compound & space group & system & functional & remark & ionization potential [eV] & experiment \\
\hline
rutile SnO2 & P42/mnm & (110) surface, 13.5 Å film & r²SCAN & - & 7.82 & SnO2 (P42/mnm): ionisation energy 8.6 eV \\
4H-SiC & P63mc & (10-10) surface, 10.7 Å film, hydrogen-capped & PBEsol+D3(BJ) & - & 4.88 & - \\
gamma-CuBr & F$\bar{4}$3m, #216 & (110) slab, 6.1 Å film & DFT-LDA & - & 5.32 & - \\
YF3 & P-3m1 & (10-10) surface, 13.6 Å film & GGA-PBEsol & - & 8.95 & - \\
orthorhombic BaCl$_2$ & - & (010) slab, 4.7 Å film & r²SCAN & - & 8.17 & - \\
orthorhombic SrCuFeO3 & Amm2 & (010) face, 7.9 Å film & PBEsol+U & - & 4.09 & - \\
tetragonal HfO$_2$ & - & (100) slab, 8.9 Å film & GGA-PBE & - & 5.28 & - \\
Cu$_2$WP$_2$Cl$_2$ & - & 2D sheet & r²SCAN & doubtful & 4.63 & - \\